Formula, Case, Functional, Remark, ΔBE(F 1s) vs. F bonded to H in HF(g) [eV]
bare non-crystalline HfO2, "F atom (bonded to Hf of the surface) of reacted HF (split into F (on Hf) and H (on O)), coverage 0.84 per nm²", PBEsol ΔSCF on r²SCAN+rVV10 geometries, "not checked against measurements; one small patch, and a learned potential made the glass; other products may be lower", -4.64